Simulation summary

When rocksalt CaS is calculated with PBE, the longitudinal speed of sound in a polycrystal is 6.534 km/s, the transverse speed of sound in a polycrystal is 3.910 km/s and the elastic Debye temperature is 450.5 K. We ran PBE on Cl incorporated on the O sublattice in HT-LCO (1 in 14) and found that its lattice constant a is 2.894 Å, its lattice constant c is 14.30 Å, its mean distance from the doped site to its 6 nearest neighbours is 2.259 Å and its change in volume per atom is 5.396 %. When a 2D slab of δ-GaSe (space group P6<sub>3</sub>mc) (1 monolayer) is calculated with LDA, the ionization energy is 6.08 eV. Measurements on GaSe (phase not stated) find an ionisation energy of 5.4 eV. We ran LDA on MoTiSi<sub>2</sub> (space group P2<sub>1</sub>/m) and found that its lattice constant a is 4.807 Å, its lattice constant b is 3.958 Å, its lattice constant c is 5.872 Å, its density is 5.947 g/cm³, its mean distance to the nearest neighbour is 2.492 Å and its β of the conventional cell is 91.24 °.